DFT results

ordered Ga1.5Al0.5S3 (space group No. 8) by PBE (remark: doubtful) → hole conductivity effective mass (directional harmonic mean) 0.886 m₀
Ga2AlN3 (space group P3m1), +2.25% shear strain between [1-100] and [0001] by GLLB-SC → hole conductivity effective mass (directional harmonic mean) 0.542 m₀
HfTi2O6 (space group C222) by PBE (remark: doubtful) → hole conductivity effective mass (directional harmonic mean) 1.786 m₀
Al2AsSb (space group R3m) by PBEsol → hole conductivity effective mass (directional harmonic mean) 0.201 m₀
defect stannite In2ZnSe4 (space group No. 121) by GLLB-SC → hole conductivity effective mass (directional harmonic mean) 0.330 m₀
ScGaCl6 (space group No. 146) by revPBE → hole conductivity effective mass (directional harmonic mean) 2.540 m₀
CsGeBrI2 (space group Pmm2) by optB88-vdW → hole conductivity effective mass (directional harmonic mean) 0.103 m₀
SnTe (space group No. 194) by optB86b-vdW → hole conductivity effective mass (directional harmonic mean) 0.097 m₀; vs measured: SnTe (Fm-3m): hole mass 0.094 m_e (3.6e+20 carriers per cm³, cyclotron mass, <100> pockets, p-type, Shubnikov-de Haas)
ScLuO3 (space group No. 160) by mBJ → hole conductivity effective mass (directional harmonic mean) 1.125 m₀
Cs2Ge2Cl3Br3 (space group No. 8), under an applied pressure of 0.5 GPa by PBEsol → hole conductivity effective mass (directional harmonic mean) 0.063 m₀
ordered SnS1.75Se0.25 (space group No. 160), (10-10) plane strained biaxially by -2.4%, remaining dimensions unchanged by LDA (remark: doubtful) → hole conductivity effective mass (directional harmonic mean) 0.673 m₀
Rb2FBr (space group No. 127) by PBE (remark: doubtful) → hole conductivity effective mass (directional harmonic mean) 1.122 m₀